When the gas-phase EI fragmentation pathway ZrHF2 + e⁻ → ZrHF + F⁺ + 2e⁻ is calculated with B2GP-PLYP-D3(BJ)//ωB97X-D3(BJ) (remark: not checked against measurements), the thermochemical threshold at 0 K is 24.34 eV.

We ran HISS on Zr on Hf's site next to interstitial H in monoclinic HfO2 in P21/c (net spin 0 μB at charge +1 and 1 μB at charge 0) (remark: one charge is never the lowest (negative U); the host also self-traps holes; such values missed their lab check) and found that its vertical emission energy for radiative hole capture at charge state 0 is 4.78 eV.

When the Si-N bond-breaking reaction in wet etching of silicon nitride by aqueous F⁻ (cluster model SiF3-NH2) (3 further explicit waters, etchant at 1 mol/L, associative path) is calculated with ωB97M-V/SMD//B3LYP-D4 (remark: this method missed its lab check), the ΔG of the reactant complex vs. separated reactants (25 °C) is 39.2 kJ/mol, the Gibbs energy change from the separated reactants to the first intermediate (adduct) at 25 °C is -27.1 kJ/mol, the ΔG‡(TS2) with respect to the separated reactants for Si–O bond formation at 25 °C is 10.9 kJ/mol, the G_rel of intermediate 2 (adduct, 25 °C, reference: reactants at infinite separation) is 9.8 kJ/mol, the Gibbs free energy of the third intermediate (adduct) relative to the separated reactants at 25 °C is -74.1 kJ/mol and the fourth transition-state free energy with respect to infinitely separated reactants (silicon–nitrogen bond cleavage, 25 °C) is -37.1 kJ/mol.

When a (100) TiO2/ZrO2 SL (anatase) (2 and 1 cation planes in turn, stress-free, space group C2/m) is calculated with r2SCAN+rVV10 (remark: not checked against measurements), the ⟨Ti–X⟩ bond length is 1.971 angstrom, the minimum bond length around Ti is 1.900 angstrom, the effective CN of Ti atoms is 5.9, the max. Ti displacement from ideal site is 0.06 angstrom, the ⟨Zr–X⟩ bond length is 2.047 angstrom and the minimum bond length around Zr is 2.006 angstrom.